Computed values

We ran r²SCAN+rVV10 on a free-standing (001) film of 2 cation layers cut from polar orthorhombic (Pca21) ZrO2 (polar axis c, bare, faces named by its polarization as cut) (remark: not checked against measurements; the film left that phase as it relaxed, and what it became depends on the search) and found that its slab energy in excess of the bulk crystal divided by the total area of both surfaces is 1.559 J/m2, its energy above the bulk monoclinic (P21/c) polymorph is 1333.7 meV per cation and its ΔE_vac (P+ surface minus P− surface) is 0.00 eV.
When a T-phase (P42/nmc) HfO₂ (100) film with 3 layers of metal ions and vacuum on both sides (indexed on a 3.6 × 3.6 × 5.2 Å cell, bare) is calculated with r²SCAN on r²SCAN+rVV10 geometries (remark: not checked against measurements; the film left that phase as it relaxed, and what it became depends on the search), the slab energy in excess of the bulk crystal divided by the total area of both surfaces is 1.537 J/m2, the energy above the bulk monoclinic (P21/c) polymorph is 1323.4 meV per cation and the absolute value of the vacuum-level discontinuity across the film is 0.00 eV.
When an unsupported (111) nanosheet comprising 5 cationic layers of orthorhombic Pca21-Hf₀.₅Zr₀.₅O₂ (polar axis c, Hf and Zr in alternate planes, in-plane lattice relaxed, with areas as cut, bare) is calculated with LDA on r²SCAN+rVV10 geometries (remark: not checked against measurements; includes the effect of the field from its faces' net charge), the slab energy in excess of the bulk crystal divided by the total area of both surfaces is 1.510 J/m2 and the energy above the bulk monoclinic (P21/c) polymorph is 471.1 meV per cation.